Crystal & Case & Theory & Remark & Result \\
\hline
Si0.5Ge0.5(100)-(2×1), with one Cl on each dimer atom & etch step (*Si)2SiCl2 + HCl(g) → (*Si)SiCl3 + *SiH (HCl breaking the Si-Si back bond; once the site has reacted with 1 Cl2), at the Si that starts bonded to Cl at 2.04, Cl at 2.06, Si at 2.33 and Si at 2.33 Å, whose 2.33 Å bond breaks, 1.22 nm² cell & r²SCAN+rVV10 & includes the strain of a crowded layer; one random arrangement of the alloy & Si-Cl distance at the transition state (a bond that the reaction forms) 2.39 Å; Si-H distance at the transition state (a bond that the reaction forms) 1.92 Å; scissile Cl–H bond length in the transition structure 1.44 angstrom; scissile Si–Si bond length in the transition-state geometry 3.03 angstrom; ν_imag(TS) (lower bound) 627 cm^-1 \\
clean aluminum (111) surface & reaction SiH2Cl2 → SiH2Cl* + Cl* (dissociative adsorption), 1.10 nm² surface cell & r²SCAN+rVV10 & - & d(Si–Cl) at the TS (bond cleaved) 2.13 angstrom; lower bound on the imaginary vibrational wavenumber of the transition state 171 cm^-1 \\